Calculated properties

Pb4Cd2SnTe7 (Cm), neutral Cd-on-Pb antisite (site 2 of 4), 42-atom cell, from the pure elements by mBEEF (remark: doubtful: it includes the strain energy of another functional's geometry) => formation energy 0.25 eV
Pd3Ag2Al (C2/m, no. 12), neutral vacant palladium site (Va_Pd) (13-fold site), 36-atom cell, from the pure elements by r2SCAN => formation energy 1.42 eV
TaNbMo2S8 (Pmm2, no. 25), neutral tantalum on the molybdenum site (Ta_Mo) (site 2 of 2), 24-atom cell, from the pure elements by OFR2 (remark: doubtful: it includes the strain energy of another functional's geometry) => formation energy -0.78 eV
Ca2Pd4InSb3 (P-4m2), neutral Pd-on-Ca antisite, 30-atom cell, from the pure elements by PBEsol => formation energy 3.07 eV
Ta4Cr9 (R-3m), neutral C interstitial, 52-atom cell, Cr-rich by r2SCAN+rVV10 => formation energy 0.18 eV
MoIn2SbO8 (Cmmm, no. 65), neutral vacant oxygen site (Va_O) (next to 1 Mo), 24-atom cell, from the pure elements by PBEsol (remark: not the ground state; doubtful) => formation energy 3.87 eV
TaNb2MoCo12 (I4mm, no. 107), neutral molybdenum on the cobalt site (Mo_Co) (site 3 of 4), 32-atom cell, from the pure elements by LDA (remark: doubtful: it includes the strain energy of another functional's geometry) => formation energy 0.91 eV
In3Ga2AlAs6 (Pmm2, no. 25), neutral aluminum on the gallium site (Al_Ga), 24-atom cell, from the pure elements by PBEsol => formation energy -0.29 eV